formula; space group; case; functional; remark; result
TiNiCu2(101) surface; P4/nmm, tetragonal; film 8.8 angstroms in thickness; GGA-PBEsol; -; density of electronic states g(E) within roughly 0.2 eV on either side of the Fermi level 0.705 states/eV per atom
Co2Pt2Ni5(001) surface; C2/m, monoclinic; film 10.8 angstroms in thickness; r²SCAN; -; "density of electronic states g(E) within roughly 0.2 eV on either side of the Fermi level 0.953 states/eV per atom; spin polarisation of the electronic states near the Fermi level -69.03 %; highest spin magnetic moment among all atomic sites 2.229 μB"
MnCo(100) surface; Pmma, orthorhombic; film 7.8 angstroms in thickness; GGA-PBEsol; -; density of electronic states g(E) within roughly 0.2 eV on either side of the Fermi level 1.441 states/eV per atom
Sc3Ru2IrAl3(10-10) surface; P-62m, hexagonal; film 17.6 angstroms in thickness; rev-vdW-DF2; -; density of electronic states g(E) within roughly 0.2 eV on either side of the Fermi level 0.582 states/eV per atom
In2BiTe(001) surface; Cmcm, orthorhombic; film 9.2 angstroms in thickness; r2SCAN+D4; -; density of electronic states g(E) within roughly 0.2 eV on either side of the Fermi level 0.288 states/eV per atom
NiCu4Al5; P4/mmm, tetragonal; -; r²SCAN; -; density of electronic states g(E) within roughly 0.2 eV on either side of the Fermi level 0.210 states/eV per atom
WPt8(001) surface; I4/mmm, tetragonal; film 3.9 angstroms in thickness; r²SCAN; -; density of electronic states g(E) within roughly 0.2 eV on either side of the Fermi level 0.829 states/eV per atom
Rh4InSn6(001) surface; I-42m, tetragonal; film 14.5 angstroms in thickness; r²SCAN; doubtful; density of electronic states g(E) within roughly 0.2 eV on either side of the Fermi level 0.357 states/eV per atom